First-principles data

We ran LDA on SnSi3C4 (Amm2) (under uniaxial strain of +1.6% in the [100] direction, other dimensions fixed) and found that its effective mass of electrons is 0.29 mₑ.
When Sr2K5As3 (I4/mmm) is calculated with LDA, the effective mass of electrons is 0.14 mₑ.